First-principles data

Sc5Bi3S [P6_3/mcm], bismuth-site tungsten (W_Bi), dopant: W, 16.7%
functional: PBEsol
density of states within about 0.4 eV of the Fermi level: 0.643 states/eV per atom

MoSi [P4/nmm], neutral silicon-on-molybdenum antisite defect (Si_Mo), cell size N_atoms = 32
functional: LDA
density of states within about 0.4 eV of the Fermi level: 0.374 states/eV per atom

Fe4PdNi7 [Cmmm]
functional: PBEsol
density of states within about 0.4 eV of the Fermi level: 1.167 states/eV per atom
spin polarisation near the Fermi level: -43.70 %
highest zone-centre vibration of the computed cell: 293.8 cm⁻¹
largest spin moment on one atom: 2.673 μB
energy of mixing from Fe5Ni7 and Pd5Ni7 in the Cmmm structure: -0.772 meV/atom

Sr3Pt4Al4 [I-42m], neutral platinum self-interstitial (Pt_i), cell size N_atoms = 33
functional: r²SCAN
density of states within about 0.4 eV of the Fermi level: 0.424 states/eV per atom

Cu3AsS4 [Pmn21]
functional: PBEsol
density of states within about 0.4 eV of the Fermi level: 0.211 states/eV per atom

Ti6GeSi2 [P31m], neutral titanium-site vacancy (V_Ti) (4-fold site), cell size N_atoms = 54
functional: r2SCAN+SOC
density of states within about 0.4 eV of the Fermi level: 0.696 states/eV per atom

Ba2IrAgN [P4/mmm], nitrogen-site carbon (C_N), 1 out of 6
functional: PBEsol
density of states within about 0.4 eV of the Fermi level: 0.384 states/eV per atom

TiTaN [P3m1]
functional: HISS
density of states within about 0.4 eV of the Fermi level: 0.217 states/eV per atom

Zr3RuAl3Ge2 [P31m], germanium-site gallium (Ga_Ge), 1 out of 6
functional: BEEF-vdW
density of states within about 0.4 eV of the Fermi level: 0.536 states/eV per atom

Ca6Ag16N [Im-3m], neutral silver self-interstitial (Ag_i), cell size N_atoms = 46
functional: vdW-DF-cx
density of states within about 0.4 eV of the Fermi level: 0.364 states/eV per atom

Nb2VCN2 [Pm], carbon-site phosphorus (P_C) (site 1 of 2), 1 out of 4
functional: SG4
density of states within about 0.4 eV of the Fermi level: 0.467 states/eV per atom

Mg2Y3Ag [P4/mmm], neutral silver-site vacancy (V_Ag), cell size N_atoms = 24
functional: HSE06
density of states within about 0.4 eV of the Fermi level: 0.755 states/eV per atom

W3MoCrN5 [P3m1], tungsten-site tantalum (Ta_W) (site 2 of 3), 1 out of 12
functional: HSE06
remark: doubtful: the cell isn't fully relaxed
density of states within about 0.4 eV of the Fermi level: 0.426 states/eV per atom

YScPd4Cu2 [Cmmm]
functional: BEEF-vdW
density of states within about 0.4 eV of the Fermi level: 0.329 states/eV per atom

BaMgPt2Zn [I-4m2], platinum-site gold (Au_Pt), 1 out of 10
functional: r2SCAN+SOC
density of states within about 0.4 eV of the Fermi level: 0.362 states/eV per atom

ZrMnZn4 [F-43m], neutral Mn vacancy, 24-atom cell
functional: r²SCAN
density of states within about 0.4 eV of the Fermi level: 0.545 states/eV per atom
spin polarisation near the Fermi level: -22.21 %
largest spin moment on one atom: 3.633 μB

TaNb5In2 [I4/mmm]
functional: vdW-DF-cx
density of states within about 0.4 eV of the Fermi level: 0.673 states/eV per atom

Co2AlGe [P4/mmm]
functional: r²SCAN
density of states within about 0.4 eV of the Fermi level: 0.475 states/eV per atom

Ti2B [C2/m]
functional: PBEsol
density of states within about 0.4 eV of the Fermi level: 0.767 states/eV per atom
shear modulus (Hill average): 98.75 GPa
Young's modulus (Hill average): 245.7 GPa
Poisson's ratio (Hill average): 0.244
longitudinal speed of sound in a polycrystal: 7.913 km/s
transverse speed of sound in a polycrystal: 4.607 km/s

IrRh2Al8 [P1], neutral rhodium-on-aluminum antisite defect (Rh_Al) (site 8 of 8), cell size N_atoms = 33
functional: AM05
density of states within about 0.4 eV of the Fermi level: 0.361 states/eV per atom

CoNi2Cu3Al6 [Cmmm], neutral aluminum-site vacancy (V_Al) (14-fold site), cell size N_atoms = 24
functional: r²SCAN
density of states within about 0.4 eV of the Fermi level: 0.345 states/eV per atom
spin polarisation near the Fermi level: -7.47 %
net spin moment of the cell: 1.795 μB
largest spin moment on one atom: 0.965 μB

Fe2Co3 [I4/mmm], cobalt-site nickel (Ni_Co) (8-fold site), 1 out of 15
functional: PBEsol
density of states within about 0.4 eV of the Fermi level: 0.892 states/eV per atom
spin polarisation near the Fermi level: -61.00 %
net spin moment of the cell: 51.13 μB
largest spin moment on one atom: 2.703 μB

Co7Ni2 [P-31m], neutral Co vacancy (next to 6 Co and 6 Ni), 27-atom cell
functional: HSE06
remark: doubtful: the cells may be in different spin or electronic states, so their differences needn't come from the stated change
density of states within about 0.4 eV of the Fermi level: 0.310 states/eV per atom
spin polarisation near the Fermi level: -46.14 %
net spin moment of the cell: 43.85 μB
largest spin moment on one atom: 2.121 μB

YScAgCu [P4mm], neutral silver-on-yttrium antisite defect (Ag_Y), cell size N_atoms = 32
functional: r²SCAN
density of states within about 0.4 eV of the Fermi level: 0.701 states/eV per atom

B20 PtAl [P213], Pd substituting for Al, 1 in 16
functional: HSE06
density of states within about 0.4 eV of the Fermi level: 0.278 states/eV per atom

Ta2Au [Fmmm]
functional: HSE06
density of states within about 0.4 eV of the Fermi level: 0.519 states/eV per atom

Mg3ZnIn2 [P4/mmm]
functional: M06-SX
density of states within about 0.4 eV of the Fermi level: 0.306 states/eV per atom

SrMg2ScAu4 [R-3m]
functional: r²SCAN
density of states within about 0.4 eV of the Fermi level: 0.522 states/eV per atom

Ti3Mo4RuN8 [Cm], neutral Mo vacancy (site 3 of 4), 32-atom cell
functional: r2SCAN+D3(BJ)
density of states within about 0.4 eV of the Fermi level: 0.335 states/eV per atom

HfZrIr4Zn2 [P4/mmm], Ta substituting for Zr, 1 in 4
functional: r²SCAN
remark: doubtful
density of states within about 0.4 eV of the Fermi level: 0.377 states/eV per atom

Au4AgCu2Sn5 [P3m1], neutral Au vacancy (site 2 of 4), 36-atom cell
functional: HISS
density of states within about 0.4 eV of the Fermi level: 0.315 states/eV per atom

CrNiGe [Cmcm], neutral Ge vacancy, 24-atom cell
functional: HSE06
density of states within about 0.4 eV of the Fermi level: 0.223 states/eV per atom
net spin moment of the cell: 0.002 μB
largest spin moment on one atom: 3.491 μB